| Crystal | Space group | Case | Method | Remark | Result |
|---|---|---|---|---|---|
| (001)-oriented Sr3ScSb3 surface | P21/c | top layer Sr, then Sb, from the bulk band edges | HSE06 | - | electron affinity 1.86 eV |
| monoclinic ZrO2 | P21/c | N on O's site next to Sc on Zr's site | HSE06 | N_O–Sc_Zr(+4) may not be converged | binding energy (positive if they attract) (N_O(+5) + Sc_Zr(-1) → N_O–Sc_Zr(+4)) 1.46 eV |
| (110)-oriented La4N2Se3 surface | C2/c | top layer Se, then La | r²SCAN+rVV10 | - | filled surface states above valence top 0.12 eV; tensile surface stress averaged over directions 0.5 N/m |
| beta-Ga2O3 | C2/m | Fe on Ga's site, site 4i at 0.34 0 0.19, in the growth that favours it most | r²SCAN with HSE06 band edges | - | formation energy with Fermi level in mid gap 0.33 eV |